{"compound": "ScMn5Sn2C2", "space_group": "I4/mmm", "method": "PET-OMat-S (machine-learned potential)", "E_f [eV/atom]": -0.11}
{"compound": "TaMnC", "space_group": "I4̄m2", "method": "PET-OMat-S (machine-learned potential)", "remark": "not the ground state", "B_0 [GPa]": 100}
{"compound": "Ta₂NbN₃", "space_group": "R32", "method": "r2SCAN meta-GGA", "Hill-averaged shear modulus G_H [GPa]": 250.2, "E_Hill [GPa]": 606.4, "elastic stiffness coefficient c11 [GPa]": 657.5, "elastic stiffness coefficient c12 [GPa]": 208.2, "elastic stiffness coefficient c13 [GPa]": 146.3, "elastic stiffness coefficient c33 [GPa]": 847.5}
{"compound": "γ-CuBr", "space_group": "F-43m", "system": "+1.6% uniaxial strain along [110]", "method": "BLYP", "E(ε) − E(0) [meV atom⁻¹]": 0.621, "uniaxial stress σ (positive in tension) [GPa]": 0.470}
{"compound": "W₃GeSi₅", "space_group": "Cm", "method": "optB88-vdW", "remark": "doubtful: it includes the strain energy of another functional's geometry", "E_f [eV/atom]": -0.12}
{"compound": "GeSi₂", "space_group": "C2/m", "method": "PBE0@PBE", "calculated energy gap [eV]": 1.67}
{"compound": "hafnium orthosilicate", "space_group": "Ima2", "system": "+1% uniaxial strain along [100]", "method": "HSE06@PBE", "calculated minimum direct band gap [eV]": 6.163}
{"compound": "ordered AlSb₀.₇₅P₀.₂₅", "space_group": "Amm2", "system": "Ima2 order", "method": "SCAN", "calculated energy gap [eV]": 0.64}
{"compound": "NaLaHfTiO6", "space_group": "F-43m", "method": "r2SCAN meta-GGA", "a-axis length [Å]": 7.946, "ρ_calc [g/cc]": 6.410, "mean distance to the closest neighbouring atom [Å]": 2.122}
{"compound": "Pb₂CGe", "space_group": "P3m1", "method": "PET-OMAD-S (machine-learned potential)", "B_0 [GPa]": 51}
{"compound": "dihafnium nitride", "space_group": "P4₂/mnm", "system": "+1% uniaxial strain along [001]", "method": "DFT (PBE)", "calculated energy gap [eV]": 0.00}
{"compound": "CSi₃", "space_group": "P3m1", "system": "+2.4% biaxial strain in the (0001) plane, other dimensions held", "method": "Tersoff (force field)", "E(ε) − E(0) [meV atom⁻¹]": 15.08, "mean in-plane normal stress in the tension-positive convention [GPa]": 6.559}